Calculated properties

According to HSE06 ΔSCF on r2SCAN+rVV10 geometries, an S atom (bonded to H and C, and to Al of the surface) of intact adsorbed EtSH on bare alpha-Al2O3 (0001) (surface coverage 0.73 nm⁻²) (remark: its lab check passed, but had no case like this) has a S 2p3/2 core ionization energy (relative to the vacuum level of the surface with no adsorbate, calibrated using one experimental peak) of 169.93 eV.
At the r2SCAN ΔSCF on r2SCAN+rVV10 geometries level, an S atom (in SH; bonded to H, and to Si and Ti of the surface) of reacted H2S (split into SH (on Si and Ti) and H (on Si and Ti)) on bare C54-phase TiSi2(001) (surface coverage 0.64 nm⁻²) (remark: its lab check passed, but had no case like this; the thin slab distorts; the surface is metastable, as it has a lower form; other products may be lower) shows a S 2p3/2 BE (vs. EF, one-point calibration to experiment) of 162.53 eV.
According to r2SCAN ΔSCF on r2SCAN+rVV10 geometries, an S atom (bonded to 2 H, and to 2 Ru of the surface) of intact adsorbed H2S on bare Ru(0001) (coverage 0.99 per nm²) (remark: at best metastable, as a reacted form is lower) has a S 2p3/2 BE (vs. EF, one-point calibration to experiment) of 164.23 eV.
According to r2SCAN ΔSCF on r2SCAN+rVV10 geometries, an S atom (bonded to 2 O, and to 2 Rh of the surface) of intact adsorbed SO2 on bare Rh(111) slab (surface coverage 1.01 nm⁻²) has a S 2p3/2 BE (vs. EF, one-point calibration to experiment) of 164.99 eV.